Calculated properties

## Co3Cu2Ni (C2/m, No. 12), on the lattice of Co3Cu2Al
SOGGA11 results
spin polarisation near the Fermi level: -68.45 %
largest spin moment on one atom: 1.579 μB

## AgIn4Ta5 (P4/mmm, No. 123)
DFT (r2SCAN) results
volume: 19.0 Å³ per atom

## Ni3Ru (Pm-3m, No. 221), on the lattice of RuPd3
OFR2 results
density of states within about 0.2 eV of the Fermi level: 1.240 states/eV per atom
mean Fermi velocity: 2.302 10⁵ m/s
spin polarisation near the Fermi level: -56.09 %
largest spin moment on one atom: 1.982 μB

## CuPbSr (P6_3/mmc, No. 194)
hybrid DFT (HSE06) results
remark: doubtful: it relaxed to a cell whose proportions differ from the given one's by over 8%
bulk modulus: 40 GPa

## FeP4Ru (P2/m, No. 10), -1% biaxial strain in the (001) plane
DFT (PBEsol) results
volume: 13.1 Å³ per atom

## SnYZn (P6_3/mmc, No. 194)
MACE-MPA-0 (machine-learned potential) results
volume: 23.0 Å³ per atom

## Ir5Ni3 (Cmmm, No. 65)
DFT (r2SCAN) results
density of states within about 0.2 eV of the Fermi level: 1.531 states/eV per atom

## Ge5O12Si (Cm, No. 8), at 6 GPa
MS2 results
calculated smallest direct gap: 4.151 eV

## Cu5NiPt4 (P4/mmm, No. 123), +1% biaxial strain in the (001) plane
DFT (r2SCAN) results
volume: 13.0 Å³ per atom

## Co2Fe7 (P-3m1, No. 164)
DFT (PBEsol) results
lattice constant a: 3.963 Å
lattice constant c: 7.276 Å
density: 8.537 g/cm³
mean distance to the nearest neighbour: 2.416 Å

## AsNi6Ta (P4/mmm, No. 123)
PBEsol+DMFT results
calculated band gap: 0.00 eV

## AuF6V (R-3, No. 148), +2% uniaxial strain along [0001]
DFT (r2SCAN) results
energy relative to the unstrained cell: 0.083 meV/atom
uniaxial stress, positive in tension: 0.295 GPa

## C6H18AlCl3N2 (Pnma, No. 62)
r2SCAN+D4 results
remark: doubtful
hole mass (harmonic mean over directions): 3.103 m_e

## AsBiCo2S2 (P2_1, No. 4)
DFT (r2SCAN) results
volume: 16.1 Å³ per atom

## SrMnNiSi2 (C2)
DFT (PBEsol) results
density of states within about 0.4 eV of the Fermi level: 0.640 states/eV per atom
spin polarisation near the Fermi level: -13.74 %
largest spin moment on one atom: 1.690 μB

## CaCoOS (Cmc2_1, No. 36)
DFT (r2SCAN) results
formation energy: -1.90 eV per atom

## Sr4P2ClI (R-3m)
PET-MAD-S 1.6 (machine-learned potential) results
shear modulus (Hill average): 19.88 GPa
Young's modulus (Hill average): 49.23 GPa
elastic constant C11: 64.67 GPa
elastic constant C12: 19.81 GPa
elastic constant C13: 17.50 GPa
elastic constant C33: 46.77 GPa

## Pd5Si (C2/m)
DFT (r2SCAN) results
density of states within about 0.2 eV of the Fermi level: 0.552 states/eV per atom

## Cd4S2SeTe (P3m1)
DFT (PBEsol) results
lattice constant a: 4.284 Å
lattice constant c: 14.02 Å
density: 5.367 g/cm³
mean distance to the nearest neighbour: 2.587 Å

## Au2CaGa2Sr (P-3m1, No. 164), -2% uniaxial strain along [0001]
DFT (PBEsol) results
energy relative to the unstrained cell: 1.174 meV/atom
uniaxial stress, positive in tension: -0.992 GPa

## Sn5SiGe6 (P3m1), -3% biaxial strain in the (0001) plane, other dimensions held
MS-B86bl results
density of states within about 0.4 eV of the Fermi level: 0.079 states/eV per atom

## FeRhTi4 (P4/mmm, No. 123)
DFT-LDA results
remark: doubtful: it includes the strain energy of another functional's geometry
formation energy: -0.46 eV per atom

## CoFe9MnPt (I4/mmm, No. 139), I4/mmm order with 100% unlike pairs
DFT (PBEsol) results
volume: 11.4 Å³ per atom

## Mg2CdY3Cu3 (Amm2), -2.25% biaxial strain in the (001) plane
PET-OMAD-S (machine-learned potential) results
volume: 20.1 Å³ per atom